PBEsol ΔSCF on r²SCAN geometries predicts that the (B<sub>Ga</sub> + H<sub>i</sub>) complex in ZB gallium arsenide (charge -1, atom: As with 1 B at 2.13 Å and 3 Ga at 2.45 to 2.48 Å, 2.1 Å from the defect) (remark: such values missed their lab check; one k-point can split like atoms by about 0.3 eV) has a core-level As 3d binding-energy shift (relative to the perfect crystal) of -0.14 eV.
r²SCAN ΔSCF gives As on Ge's site next to N on Ge's site in diamond-cubic Ge (Fd-3m) (at the measured lattice, charge 0, atom: As with 3 Ge at 2.45 to 2.46 Å and 1 N at 3.14 Å, part of the defect) (remark: such values missed their lab check; one k-point can split like atoms by about 0.3 eV) a core-level As 3d binding-energy shift (relative to As on Ge's site at charge +1) of -1.06 eV, an initial-state part of the As 3d shift (relative to As on Ge's site at charge +1) of -1.15 eV and a final-state (screening) part of the As 3d shift (relative to As on Ge's site at charge +1) of 0.09 eV.
r²SCAN ΔSCF predicts that the Cu<sub>Ga</sub> defect in CuAu-type In<sub>0.5</sub>Ga<sub>0.5</sub>As (In and Ga in alternate (001) planes (the real alloy is mostly random), charge -2, atom: As with 1 Cu at 2.39 Å, 1 Ga at 2.44 Å and 2 In at 2.59 Å, 2.4 Å from the defect) (remark: such values missed their lab check; one k-point can split like atoms by about 0.3 eV) has a core-level As 3d binding-energy shift (relative to the perfect crystal) of -0.81 eV, an initial-state part of the As 3d shift (relative to the perfect crystal) of -0.80 eV and a final-state (screening) part of the As 3d shift (relative to the perfect crystal) of -0.01 eV.
PBEsol ΔSCF on r²SCAN geometries gives O on As's site in zinc-blende AlAs (F-43m) (charge -1, atom: As with 4 Al at 2.45 to 2.86 Å, 3.4 Å from the defect) (remark: such values missed their lab check) a core-level As 3d binding-energy shift (relative to the perfect crystal) of -0.56 eV.